DFT results

| formula | space group | functional | E_form [eV/atom] | measured |
|---|---|---|---|---|
| orthorhombic Cu₂ZnIn₂S₅ | C222, No. 21 | HSE06+D3 | -0.69 | - |
| orthorhombic BaPdS₂ | Cmcm, No. 63 | r2SCAN+rVV10 | -1.44 | - |
| Mg3Te2Se | Cmc21 | r2SCAN+rVV10 | -1.17 | - |
| orthorhombic CdZnSb₂ | P2₁2₁2₁, No. 19 | r2SCAN+rVV10 | -0.05 | - |
| pyrochlore yttrium pyrogermanate | - | r2SCAN | -2.85 | - |
| tetragonal BaPd₂In₂ | P4/nmm, No. 129 | r2SCAN | -0.68 | - |
| orthorhombic La₂Rh₅Cu₅ | Pmmm, No. 47 | r2SCAN | -0.36 | - |
| Ta3ZnN | Cmcm | r2SCAN | -0.62 | - |
| zinc-blende GaSb | F-43m | HSEsol | -0.23 | formation enthalpy = -43.9 kJ/mol, or -0.227 eV/atom (zincblende, 300 K) |
| hexagonal Ti₄SiN₃ | P6₃/mmc, No. 194 | r2SCAN | -1.62 | - |
| CaAl2O4 | P21/m | B3LYP | -3.38 | CaAl2O4 (P21/c): formation enthalpy = -2326.3 kJ/mol, or -3.4444 eV/atom (298.15 K) |
| rhombohedral Ca₃Pt₇B₂ | R-3m, No. 166 | r2SCAN | -0.92 | - |